Calculated properties

Within DFT-r2SCAN, trigonal LiPdBi2 [P-3m1] is found to have an atomic volume of 23.4 Å^3/atom.
CuAu-I In0.5Al0.5As was studied in r2SCAN with independent particles and HSE06's gap, where absorption reaches 1 per μm, where its photon energy at α = 1 × 10⁴ cm⁻¹ equals 1.79 eV.
Within DFT-r2SCAN, monoclinic Cr2F5 [C2/c] is found to have an E_form of -2.93 eV per atom.
Within r2SCAN+rVV10, orthorhombic TlIn2GaSe4 [I222] is found to have a calculated bandgap energy of 0.39 eV.
trigonal SiTe [P-3m1] was studied in optB86b-vdW, where its atomic volume equals 27.9 Å^3/atom.
Within DFT-r2SCAN, L21 MgNi2Sb is found to have a net spin moment of 0.00 μB/atom.
cubic Sc4Co7Ge6 [Im-3m] was studied in DFT-r2SCAN, where its E_form equals -0.54 eV per atom.
CdBe4Te5 [I-4] was studied in r2SCAN+rVV10, where its E_form equals -0.45 eV per atom.